Formula  Space group  Case  Method  Remark  Result
hexagonal Pd2Si  P-62m  diffusion of interstitial B  DFT-r2SCAN  not checked against measurements  activation barrier for 3D migration neglecting zero-point vibrational energy 1.25 eV; activation barrier for 3D migration including zero-point vibrational energy 1.25 eV
TaC  Fm-3m  Ar migration by the interstitial mechanism, at rest Ar takes a site of C and pushes that atom out  PBEsol on rescaled r²SCAN geometries  not checked against measurements; the small cell strains the interstitial, raising its energy; the small cell strains the saddle, raising its energy; a lower path may have been missed  activation barrier for 3D migration neglecting zero-point vibrational energy 3.40 eV; 3D diffusion barrier with r2SCAN zero-point correction 3.40 eV
trigonal Ta2N  P-31m  diffusion of interstitial B, stable configuration: substitutional B on the N sublattice plus the ejected N atom  PBEsol on rescaled r²SCAN geometries  not checked against measurements; the lowest interstitial has a host atom off its site, which may take a high barrier to reach; in the undisturbed crystal it would dissolve less, bind to vacancies more strongly and perhaps move faster; reaching this path from the most stable site may cost more  activation barrier for 3D migration neglecting zero-point vibrational energy 3.50 eV; 3D diffusion barrier with r2SCAN zero-point correction 3.45 eV
hexagonal TaN  P-62m  diffusion of interstitial He  DFT-r2SCAN  not checked against measurements  activation barrier for 3D migration neglecting zero-point vibrational energy 2.69 eV; activation barrier for 3D migration including zero-point vibrational energy 2.74 eV
cubic Ni3Si  Pm-3m  diffusion of interstitial P, via a kick-out step in which P replaces a lattice Ni atom  PBEsol on rescaled r²SCAN geometries  not checked against measurements; the small cell strains the interstitial, raising its energy; the small cell strains the saddle, raising its energy; one hop wasn't confirmed by a DFT saddle, so a barrier may be higher  activation barrier for 3D migration neglecting zero-point vibrational energy 0.51 eV; 3D diffusion barrier with r2SCAN zero-point correction 0.48 eV
hexagonal HfB2  P6/mmm  diffusion of interstitial F  PBEsol on rescaled r²SCAN geometries  not checked against measurements  activation barrier for 3D migration neglecting zero-point vibrational energy 1.96 eV; 3D diffusion barrier with r2SCAN zero-point correction 1.93 eV
MoN  Pnma  C migration by the interstitial mechanism, at rest C takes a site of N and pushes that atom out  DFT-r2SCAN  not checked against measurements; a lower path may have been missed; reaching this path from the most stable site may cost more  activation barrier for 3D migration neglecting zero-point vibrational energy 3.71 eV; activation barrier for 3D migration including zero-point vibrational energy 3.69 eV